## wurtzite GaN with Ca on 8.33% of the cation sites and Hf on 8.33% of the cation sites, stress-free, one quasi-random Ga40Ca4Hf4N48 cell
r2SCAN+rVV10 results
mean Born effective charge of gallium at right angles to the c axis: 2.67 e
mean Born dynamical charge of Ga along [0001] or [001] (c axis): 2.79 e
mean Born effective charge of calcium at right angles to the c axis: 2.18 e
mean Born dynamical charge of Ca along [0001] or [001] (c axis): 2.38 e
mean Born effective charge of hafnium at right angles to the c axis: 3.54 e
mean Born dynamical charge of Hf along [0001] or [001] (c axis): 4.16 e

## atomic O adsorbed on bare RuO2(110), coverage 0.85 per nm²
vdW-DF2 results
remark: the same calculation in r2SCAN+rVV10 missed its lab check; may include a change of the slab's magnetic state
adsorbate binding energy E_b (more negative = stronger binding): -3.84 eV
adsorption energy relative to ½ O2: -1.14 eV

## the aqueous oxidation of the Si-Si bond of Si(SiH3)(OH)2-SiH3 (a cluster model of silicon) by H2O2 with F⁻, 3 further explicit waters, etchant at 1 mol/L, its parts already together, multistep oxidation
r2SCAN-D4/SMD//B3LYP-D4 results
remark: this method missed its lab check; the change with temperature is unreliable
decadic logarithm of the Eyring–Polanyi rate per bond in s⁻¹ at 80 °C with the pre-formed etchant complex at 1 mol dm⁻³: 4.8

## aqueous cleavage of the Si-O bond of Si(OSiH3)2(CH3)-OSiH3 (a cluster model of a low-k organosilicate) by water (helped by F⁻), 3 extra explicit H2O, [etchant] = 1 M, associative pathway
PBE0-D3(BJ)/SMD//B3LYP-D4 results
remark: this method missed its lab check; the change with temperature is unreliable
log10 k (Eyring, per bond, k in s⁻¹, 80 °C, 1 M etchant): -4.9

## amorphous In-Ga-Zn oxide (In:Ga:Zn = 2:3:1), In atom (neighbours O at 2.04, 2.04, 2.05 and 2.07 Å; nearest metal Zn at 3.21 Å; 3.02 Å from the defect) at an O vacancy (charge +1; the missing O was bonded to 2 In and 1 Ga; nearest metals In at 2.3 Å, In at 2.4 Å, Ga at 2.9 Å, In at 3.0 Å and Zn at 3.4 Å)
HSE06 on r2SCAN geometries results
remark: not checked against measurements; a learned potential made the glass; it may ionize in a larger cell; this method's Ga and In couplings were 30 to 70% too small in two measured radicals; the isotropic part lacks core polarization; this form is never the stable one in HSE06
isotropic part of the ¹¹⁵In hyperfine tensor: 165 MHz
¹¹⁵In hyperfine coupling tensor principal component (smallest in magnitude): 163 MHz
¹¹⁵In hyperfine interaction along the principal axis of second-strongest coupling: 164 MHz
strongest principal hyperfine coupling to the indium-115 nucleus: 168 MHz

## iridium monosilicide (IrSi) (#62), free-standing (001) slab, 0.63 nm thick,, 8 atomic layers thick, terminated on each side by Si 0.89 Å above the next Ir plane before relaxation, current in the [010] direction at 300 K
r2SCAN meta-GGA results
remark: not checked against measurements
width-normalized ballistic conductance: 3.41 G₀/nm
ballistic conductance per unit cross-sectional area: 0.421 ×10¹⁵ S/m²
ratio of ballistic conductance per cross-sectional area to that of the bulk: 0.618
ratio of electrical conductivity to that of the bulk for a common constant relaxation time: 0.484

## perovskite BaZrO3, (001) film at -1% biaxial strain, space group I4/mcm, pseudocubic axes a ≤ b
DFT-LDA results
remark: not checked against measurements
lattice parameter a: 4.104 angstrom
lattice parameter b: 4.104 angstrom
unit cell parameter c: 4.184 angstrom
V per formula unit: 70.47 Å³
mean bridging-anion bond angle between neighbouring octahedra: 170.2 °

## (3-aminopropyl)triethoxysilane adsorbed on bare Co(0001), molecular adsorbate, areal density 0.68 nm⁻²
rev-vdW-DF2 results
remark: at best metastable, as a reacted form is lower in r2SCAN+rVV10
shortest bond from adsorbate N to surface Co: 2.12 angstrom

## Ta substituting for Al at the Σ5 (210)[001] symmetric tilt grain boundary in L12 Al3Sc, 0.89 solute atoms per nm²
RPBE results
remark: not checked against measurements
E_seg (best site, relative to the matching site in bulk Al3Sc, negative if bound): -0.65 eV

## dipolar dissociation (DD) channel e⁻ + HfH3Cl → H⁻ + [HfH2Cl]⁺ + e⁻ (gas phase)
PBE0-D3(BJ)//ωB97X-D3(BJ) results
remark: not checked against measurements
thermochemical threshold at 0 K: 10.03 eV

## RP-phase Ba3Hf2O7, sp. gr. I4/mmm, zero external stress, indexed on the ideal Ruddlesden-Popper cell, b ≥ a
r2SCAN+rVV10 results
remark: this method missed its lab check
a-axis soft-mode frequency: 113 cm⁻¹
soft-mode frequency ω_s in the b direction: 113 cm⁻¹
soft-mode frequency ω_s in the c direction: 131 cm⁻¹
soft-mode fraction of the ionic dielectric tensor component ε_ion,aa: 0.18
soft-mode share of the b-axis lattice permittivity: 0.18
soft-mode dielectric strength normalised to the sum over all polar phonons (E ∥ c): 0.23

## reaction in water of the HF2⁻ anion with the silicon nitride model compound SiF3-N(SiH3)2 to break the Si–N bond, 3 extra explicit H2O, [etchant] = 1 M, associative pathway
ωB97M-V/SMD//B3LYP-D4 results
remark: this method missed its lab check; the change with temperature is unreliable; ωB97M-V's Si-N barriers are far below those from measured etch rates
Gibbs energy of activation at 80 °C taken as the largest increase from the reactants or any preceding minimum: 35.0 kJ/mol
log10 k (Eyring, per bond, k in s⁻¹, 80 °C, 1 M etchant): 7.7

## perovskite-type SrHfO3 in which tantalum replaces 1 of the hafnium atoms and nitrogen replaces 1 of the oxygen atoms in 8 formula units, minimum-energy configuration among those sampled, fully optimized, P1 symmetry, a ≤ b ≤ c in pseudocubic notation
PBEsol on r2SCAN+rVV10 geometries results
remark: not checked against measurements
average Born effective charge of N along the a axis: -2.00 e
mean Born charge of nitrogen in the b direction: -2.01 e
⟨Z*_cc⟩ of N: -5.74 e

## amorphous HfO2 film with W(110) top and bottom electrodes, at interface 1
r2SCAN meta-GGA results
remark: one small model of the interface; the same calculation in HSE06 failed its lab check on electron barriers
valence band offset between the electrode Fermi level and the oxide VBM: 3.22 eV

## AlN in the NaCl (B1) structure containing 8.33% indium on the metal sites, unstressed, disorder represented by a single Al44In4N48 quasirandom cell
DFT (PBEsol) results
remark: the same calculation in r2SCAN+rVV10 missed its lab check
energy referenced to the wurtzite polymorph: 309.5 meV per formula unit

## elementary step SiHCH3* → SiCH3* + H* on Si-terminated MoSi2(10-11) (hexagonal phase)
rev-vdW-DF2 results
remark: this method missed its lab check; no saddle was found on the path
energy barrier of the proposed pathway from the adsorbed reactant: 0.01 eV

## Ta (Im-3m), under a constant hydrostatic tension of 2 GPa, in shear on (112) along [-1-11], other stresses relaxed, stress and strain counted from the hydrostatic state
RPBE results
remark: past the first instability in r2SCAN
shear force per unit deformed area at 17.5% shear strain: 5.72 GPa
shear force per unit deformed area at 19.1% shear strain: 5.76 GPa
shear force per unit deformed area at 21% shear strain: 5.70 GPa
shear force per unit deformed area at 24.5% shear strain: 5.10 GPa

## cleavage of the Fe(CO)3(OH2)–CO bond in gas-phase Fe(CO)4(OH2)
B2GP-PLYP-D3(BJ)//ωB97X-D3(BJ) results
remark: not checked against measurements; the double hybrid and the other functionals disagree; spin-contaminated
ΔE_diss(0 K): 2.88 eV

## amorphous-phase In2O3, O atom (neighbours In at 2.16 Å (which has 5 O), In at 2.19 Å (5 O), In at 2.24 Å (5 O); 2.52 Å from the defect) at an O vacancy holding one H (charge -1; as H on metal; the missing O was bonded to 3 In; nearest metals In at 1.4 Å, In at 1.9 Å, In at 2.3 Å, In at 3.1 Å and In at 3.8 Å)
LAK ΔSCF on r2SCAN geometries results
remark: not checked against measurements; a learned potential made the glass; metals trap two of the electrons, and in HSE06 such forms are almost never as stable as charge +1; without the cell's charged background, about 0.2 eV higher per unit of positive charge
ΔBE(O 1s) relative to the O mean in the defect-free film: -1.23 eV

## antipolar Pbca phase of HfO2 with Lu and Nb substituted on 6.25% and 6.25% of the cation sites, respectively, unstressed, disorder represented by a single Hf28Lu2Nb2O64 quasirandom cell
r2SCAN+rVV10 results
remark: not checked against measurements
total energy relative to the ferroelectric orthorhombic phase (Pca21): -18.2 meV per formula unit

## bare (111)-oriented rhodium surface, C atom (in CO; bonded to O, and to 3 Rh of the surface) of the adsorbed product of the step CoCp(CO)2 → Co(C5H5)(CO)* + CO*, adsorbed at an areal density of 1.01/nm²
RPBE ΔSCF on r2SCAN+rVV10 geometries results
remark: not checked against measurements; the product may have lower forms
ΔE_B(C 1s) relative to C bound to O and Co in CoCp(CO)2 gas after adding Φ of the adsorbate-free surface: -2.34 eV

## polar orthorhombic (Pca21) ZrO2 with Si on 6.25% of the cation sites, (001) film at -1% biaxial strain, one quasi-random Zr30Si2O64 cell, single domain, axis 1 the long one and 3 along the polarization as counted from fluorite
DFT-LDA results
remark: not checked against measurements
piezoelectric coefficient e33: -1.41 C m⁻²
piezoelectric coefficient e31: -0.80 C m⁻²
piezoelectric coefficient e32: -1.69 C m⁻²
piezoelectric coefficient e15: -0.07 C m⁻²
piezoelectric coefficient e24: 1.12 C m⁻²

## a-InGaZnO4 (cooling rate 3 K/ps), O atom (bonded to 2 In and 1 Ga at 1.84 to 2.15 Å), pristine, quenched model 3
HSE06 on r2SCAN geometries results
remark: such values missed their lab check; a learned potential made the glass
¹⁷O NMR quadrupolar coupling parameter C_Q: 5.41 MHz

## amorphous HfO2 surface with an OH density of 6.7 nm⁻², reaction [C4H12NSi]* + Ru(tmm)(CO)3 → [C4H12NSi]Ru(tmm)(CO)2* + CO (Ru(tmm)(CO)3 = tricarbonyl(trimethylenemethane)ruthenium) at a full inhibitor layer of bis(dimethylamino)dimethylsilane (bound by SiMe2(NMe2)2 + H* → SiC4H12N* + C2H7N; 1.7 per nm²), less one molecule per cell,, supercell area of 1.19 nm²
rev-vdW-DF2//r2SCAN+rVV10 results
remark: not checked against measurements; one patch of a glass that a learned potential made
reaction energy from the separated reactants to the adsorbed products: 0.73 eV
ΔE_rxn (separated reactants → separated products): 1.16 eV